{"formula": "PtBe2Cs2Se4", "sg": "Cmc21", "xc": "HSE06", "calculated VBM–CBM gap [eV]": 2.48}
{"formula": "rubidium indium selenide", "sg": "C2/c", "xc": "HSEsol", "total magnetic moment per atom [μ_B/atom]": 0.00}